Computed values

## InAg$_2$Mg (No. 225), neutral In vacancy (V$_{In}$), In-rich growth conditions
r²SCAN results
remark: ends as Ag on In's site beside a vacancy of Ag
unrelaxed defect formation energy: 1.21 eV
total magnetic moment change ΔM: 0.0 μB

## chalcopyrite CuGaSe2 (I-42d), (110) surface, ending in CuGaSe2 over CuGaSe2, from the bulk band edges
r²SCAN results
E$_{vac}$ − E$_{CBM}$: 4.49 eV
observed: CuGaSe2 (I-42d): electron affinity = 4 eV

## Y$_6$SeO$_{12}$ (No. 148), Ca replacing Y (Ca$_{Y}$)
HSE results
(+/−) CTL above the VBM: 0.97 eV
(+/−) CTL below the CBM: 2.94 eV

## ScRhF6 (R-3), F vacancy
r2SCAN with HSE06 band edges results
(+/0) CTL above the VBM: 1.63 eV
(+/0) CTL below the CBM: 2.69 eV
(0/−) CTL above the VBM: 3.68 eV
(0/−) CTL below the CBM: 0.65 eV

## PtAgO$_2$ (No. 10), F replacing O (F$_{O}$), 2n site at (0.41, 0.5, 0.77), chemical potentials fixed by the decomposition phases
r2SCAN with HSE06 band edges results
defect formation energy at the valence band maximum (q = +1): 0.95 eV
defect formation energy at the valence band maximum (q = 0): 2.56 eV

## NiPt3B2 (C2/m), (001) surface, ending in PtB over Ni
r²SCAN results
out-of-plane displacement of outer boron atoms (positive away from the slab centre): -0.61 Å
out-of-plane displacement of outer platinum atoms (positive away from the slab centre): 0.01 Å

## Sn$_2$Mg$_4$Sr (No. 136), Ru in dilute solid solution
r²SCAN results
remark: it replaces Mg
enthalpy of dissolution per solute atom at saturation: 1.39 eV
volume change: -21.0 Å³ per solute atom

## Ca4ScZn5 (P4/mmm), (001) surface, ending in Ca over Zn
r²SCAN results
work function Φ: 3.20 eV

## Chevrel-phase Mo$_6$BaS$_8$(01$\bar{1}$2), outermost layer a half layer of S, subsurface Mo
r²SCAN results
E$_{surf}$: 0.53 J m⁻²

## ordered ZnTe$_{0.5}$Se$_{0.5}$ (No. 156), vanadium replacing Zn, growth environment in which the defect forms most readily, lattice site 1b (1/3, 2/3, 0.47)
r2SCAN+rVV10 with HSE06 band edges results
defect formation energy at the valence band maximum (q = +2): 1.28 eV
defect formation energy at the valence band maximum (q = +1): 0.66 eV
defect formation energy at the valence band maximum (q = 0): 1.34 eV
defect formation energy at the valence band maximum (q = -1): 3.52 eV

## orthorhombic dicalcium stannide, Y replacing Ca (Y$_{Ca}$), 4c site (0.16, 0.25, 0.57), most favorable growth conditions for this defect
r2SCAN with HSE06 band edges results
remark: further charges may be stable
defect formation energy at the valence band maximum (q = +1): -0.02 eV
defect formation energy at the valence band maximum (q = 0): 0.36 eV

## SrSnP$_2$O$_8$ (No. 15), Cl replacing O (Cl$_{O}$), Wyck. 8f, x/a = 0.05, y/b = 0.28, z/c = 0.1
r2SCAN with HSE06 band edges results
(+/−) CTL above the VBM: 4.33 eV
(+/−) CTL below the CBM: 1.49 eV

## HgAg$_2$GeTe$_3$Se(110) (No. 8), outermost layer a half layer of Hg, subsurface Te
r2SCAN+rVV10 results
mean surface excess energy per unit area: 0.36 J m⁻²
average of the principal surface stresses (mean of both faces, tension positive): 0.0 N/m

## Ba$_3$As$_{14}$(010) (No. 14), outermost layer a half layer of BaAs$_2$, subsurface As, As, As, Ba, As, 2 As, 2 As, As, Ba, As, As, As and BaAs$_2$, from the bulk band edges
HSE results
IP: 4.07 eV

## Li$_2$C$_6$H$_4$O$_8$S$_2$·2H$_2$O (No. 2), Cl replacing O (Cl$_{O}$), atomic position 2i: 0.11, 0.86, 0.65
HSE results
(+/0) CTL above the VBM: 2.21 eV
(+/0) CTL below the CBM: 1.97 eV
(0/−) CTL above the VBM: 2.85 eV
(0/−) CTL below the CBM: 1.33 eV

## CuGd$_2$RbSe$_4$(100) (No. 63), outermost layer CuGd2RbSe4, subsurface CuGd2RbSe4
r2SCAN+rVV10 results
average surface stress (f$_{xx}$ + f$_{yy}$)/2 (positive in tension): 0.4 N/m

## CdGeN2 (I-42d), Mn on Ge's site
r2SCAN with HSE06 band edges results
number of unpaired electrons per defect of charge +2: 1
number of unpaired electrons per defect of charge +1: 2
number of unpaired electrons per defect of charge 0: 3

## GaNH$_3$F$_3$(100) (No. 39), outermost layer a half layer of F, subsurface H, from the bulk band edges
HSE results
IP: 9.73 eV

## Y3C (Immm), (013) surface, ending in half a plane of Y over half a plane of Y, half a plane of C, half a plane of Y, half a plane of Y and Y
r2SCAN+rVV10 results
E$_{surf}$: 1.24 J m⁻²

## Al$_{16}$Rh$_7$Hf$_6$(110) (No. 225), outermost layer a half layer of Al, subsurface 2 Hf and, on the other side, outermost layer a half layer of Al, subsurface Hf$_2$Rh$_3$Al$_8$
r²SCAN results
mean surface excess energy per unit area: 2.04 J m⁻²
average of the principal surface stresses (mean of both faces, tension positive): 2.2 N/m

## Sr$_2$V$_2$O$_7$ (distrontium divanadate) (No. 12), Ni replacing vanadium (Ni$_{V}$)
r2SCAN with HSE06 band edges results
(−/2−) CTL above the VBM: 3.17 eV
(−/2−) CTL below the CBM: 1.73 eV
(2−/3−) CTL above the VBM: 4.38 eV
(2−/3−) CTL below the CBM: 0.51 eV

## Cu$_2$La$_2$O$_2$TeS (No. 99), O vacancy (V$_{O}$)
HSE results
remark: further charges may be stable
(2+/+) CTL above the VBM: 0.57 eV
(2+/+) CTL below the CBM: 1.73 eV
(+/0) CTL above the VBM: 1.54 eV
(+/0) CTL below the CBM: 0.77 eV

## ZnInGaO$_4$ (IGZO) (No. 160), Ce replacing In (Ce$_{In}$), in the growth limit that most favours this defect
r2SCAN with HSE06 band edges results
remark: further charges may be stable
defect formation energy at the valence band maximum (q = +1): -1.80 eV

## marcasite lithium superoxide(101) (No. 58), outermost layer O, subsurface Li
r²SCAN results
E$_{surf}$: 0.26 J m⁻²